With SevenNet-0 (machine-learned potential), we obtain for the (110) surface of YVRu2 (space group P4/mmm) (8.7 Å film) a surface energy σ of 1.3 J/m².